Simulation summary

cubic diamond (C), Cᵢ-Mg(C), charge -1, spin 1/2, about Cs symmetry, nucleus: C with 4 C at 1.38 to 1.55 Å, 1.38 Å from the atom with the most spin by HSE06 -> ¹³C Fermi contact term a -25.5 MHz, b(¹³C) (where A∥ = a + 2b) -1.73 MHz, spin density integrated over the atom's Voronoi cell 0.001 electrons, Ns↑ − Ns↓ in the atom's PAW sphere -0.004 electrons, site-projected net spin of p character (PAW sphere) -0.016 electrons
4H-SiC in #186, Ti(Si)-Be(Si), 4H polytype, charge 0, spin 1, on the hexagonal site of Si and the quasi-cubic site of Si, about Cs symmetry, nucleus: C with 4 Si at 1.89 to 1.90 Å, 3.01 Å from the atom with the most spin, mean of 2 alike by r2SCAN on HSE06 geometries (remark: in a test radical the isotropic part was over 25% off the all-electron value) -> ¹³C Fermi contact term a 7.17 MHz, b(¹³C) (where A∥ = a + 2b) 4.00 MHz